First-principles data

With r2SCAN, we obtain for Ag2CuSr8 in Cm a Cu-site V_zz of -1.68 ×10²¹ V/m², an asymmetry parameter of the electric field gradient at Cu of 0.41, a magnitude of e²qQ/h at the Cu site of 8.95 MHz, a highest Cu NQR frequency of 4.60 MHz, an Ag-site V_zz of -5.56 ×10²¹ V/m² and an asymmetry parameter of the electric field gradient at Ag of 0.45. With r²SCAN+rVV10, we obtain for C16H12Cl2HgN4O2 in P-1 a Hg-site V_zz of -45.6 ×10²¹ V/m², an asymmetry parameter of the electric field gradient at Hg of 0.26, a magnitude of e²qQ/h at the Hg site of 427 MHz and a highest Hg NQR frequency of 216 MHz. Calculations on ZnCu6Pt in P4/mmm with r2SCAN yield a Pt-site V_zz of 6.24 ×10²¹ V/m² and an asymmetry parameter of the electric field gradient at Pt of 0.00. With r2SCAN, we obtain for Ir4Pr3Ge13 in Pm-3n an Ir-site V_zz of 9.52 ×10²¹ V/m², an asymmetry parameter of the electric field gradient at Ir of 0.00, a magnitude of e²qQ/h at the Ir site of 188 MHz and a highest Ir NQR frequency of 93.9 MHz. With r2SCAN, we obtain for SnAu2Ag9 in P4/mmm an Au-site V_zz of 1.54 ×10²¹ V/m², an asymmetry parameter of the electric field gradient at Au of 0.00, a magnitude of e²qQ/h at the Au site of 20.3 MHz and a highest Au NQR frequency of 10.2 MHz. With r²SCAN+rVV10, we obtain for NpRbS3 in Pm-3m a Rb-site V_zz of 0.00 ×10²¹ V/m², a Np-site V_zz of 0.00 ×10²¹ V/m², a S-site V_zz of -2.99 ×10²¹ V/m², an asymmetry parameter of the electric field gradient at S of 0.00, a magnitude of e²qQ/h at the S site of 5.01 MHz and a highest S NQR frequency of 2.51 MHz. Calculations on CuIrCa3 in Pmmn with r2SCAN yield an Ir-site V_zz of 11.9 ×10²¹ V/m², an asymmetry parameter of the electric field gradient at Ir of 0.44, a magnitude of e²qQ/h at the Ir site of 234 MHz and a highest Ir NQR frequency of 121 MHz. With r2SCAN, we obtain for PdSc3N in Cmcm a N-site V_zz of 0.71 ×10²¹ V/m², an asymmetry parameter of the electric field gradient at N of 0.68, a magnitude of e²qQ/h at the N site of 0.351 MHz and a highest N NQR frequency of 0.323 MHz. With r2SCAN, we obtain for ZnPt2Ti in I4/mmm a Pt-site V_zz of -3.22 ×10²¹ V/m² and an asymmetry parameter of the electric field gradient at Pt of 0.00. With r2SCAN, we obtain for IrRh2Mg5 in I4/mmm an Ir-site V_zz of 12.0 ×10²¹ V/m², an asymmetry parameter of the electric field gradient at Ir of 0.00, a magnitude of e²qQ/h at the Ir site of 237 MHz and a highest Ir NQR frequency of 119 MHz. Calculations on Sn2ZnAuCa2 in P-6m2 with r2SCAN yield an Au-site V_zz of 31.7 ×10²¹ V/m² and an asymmetry parameter of the electric field gradient at Au of 0.00. Calculations on OsOF3 in Cmcm with r²SCAN+rVV10 yield an Os-site V_zz of -22.7 ×10²¹ V/m², an asymmetry parameter of the electric field gradient at Os of 0.21, a magnitude of e²qQ/h at the Os site of 472 MHz and a highest Os NQR frequency of 238 MHz. Calculations on AuRb3HCl in P2_1/m with r²SCAN+rVV10 yield an Au-site V_zz of 0.95 ×10²¹ V/m², an asymmetry parameter of the electric field gradient at Au of 0.39, a magnitude of e²qQ/h at the Au site of 12.6 MHz and a highest Au NQR frequency of 6.47 MHz. With r2SCAN, we obtain for CuPt2ScLa in I-4m2 a Pt-site V_zz of 29.5 ×10²¹ V/m² and an asymmetry parameter of the electric field gradient at Pt of 0.89. With r2SCAN, we obtain for AuCu3-type Pt3Pu a Pt-site V_zz of -14.9 ×10²¹ V/m² and an asymmetry parameter of the electric field gradient at Pt of 0.00. Calculations on PbHgBr2 in R-3m with r²SCAN+rVV10 yield a Hg-site V_zz of -0.66 ×10²¹ V/m², an asymmetry parameter of the electric field gradient at Hg of 0.00, a magnitude of e²qQ/h at the Hg site of 6.14 MHz and a highest Hg NQR frequency of 3.07 MHz.